First-principles data

compound & space group & case & expt. & functional & remark & result \\
\hline
PbIrZrLi & F-43m, No. 216 & - & - & PET-OMat-S (machine-learned potential) & - & longitudinal wave velocity of the polycrystalline aggregate 4.141 km s⁻¹; vt (polycrystal) 2.199 km s⁻¹; Debye temperature (elastic) 280.1 K \\
NaCl-type indium monoselenide & - & +2% axial strain in the [001] direction & unstrained InSe (phase not stated): density = 5.55 g/cm³ & r2SCAN & - & density 6.363 g/cm³; avg. NN distance rNN 2.908 angstrom; shortest In–X distance (X in the first shell) 2.908 angstrom; maximum first-shell In–neighbour separation r_max 2.990 angstrom; mean strain normal to the load axis -0.798 % \\
VHfWC3 & P-3m1 & - & - & r2SCAN+SOC & - & average DOS within approximately ±0.4 eV of the Fermi level 0.392 states/eV per atom \\
ordered Ba2Sb0.75P0.25 & Amm2, No. 38 & - & - & LDA & doubtful & average DOS within approximately ±0.4 eV of the Fermi level 0.666 states/eV per atom \\
Zn3LaCd2 & P6/mmm, No. 191 & - & - & HSE06 & - & average DOS within approximately ±0.2 eV of the Fermi level 0.339 states/eV per atom \\
TiRb2Br4Cl2 & I4/mmm, No. 139 & - & - & r2SCAN & without LO-TO splitting & highest optical phonon frequency at Γ 343 1/cm \\
alpha-germanium telluride & R3m, No. 160 & - & highest zone-centre phonon = 122 cm⁻¹ (rhombohedral, A1 mode, Raman) & r2SCAN & without LO-TO splitting & highest optical phonon frequency at Γ 157 1/cm \\
AgCa2LiI6 & R3, No. 146 & - & - & PET-MAD-S 1.6 (machine-learned potential) & - & C44 9.84 GPa; Poisson's ratio (Voigt–Reuss–Hill average) 0.319; longitudinal wave velocity of the polycrystalline aggregate 2.761 km s⁻¹; vt (polycrystal) 1.425 km s⁻¹; Debye temperature (elastic) 143.9 K \\
In2KCsO2 & Cm, No. 8 & - & - & r2SCAN+D3(BJ) & doubtful: it includes the strain energy of another functional's geometry & E_form -1.3 eV atom⁻¹ \\
SnPtZr & P-62m, No. 189 & - & - & SevenNet-0 (machine-learned potential) & doubtful: it relaxed to a cell whose proportions differ from the given one's by over 8% & E_form -0.9 eV atom⁻¹ \\
In3GaSe4 & R3m & -0.8% uniaxial strain along [11-20] & - & r2SCAN+D3(BJ) & - & lattice parameter along the a axis 3.950 angstrom; unit-cell parameter c 50.26 angstrom; density 5.383 g/cm³; avg. NN distance rNN 2.595 angstrom; shortest Ga–X distance (X in the first shell) 2.514 angstrom; maximum first-shell Ga–neighbour separation r_max 2.615 angstrom \\
ZnPd2Hf & P63/mmc, No. 194 & - & - & HISS & - & average DOS within approximately ±0.2 eV of the Fermi level 0.427 states/eV per atom \\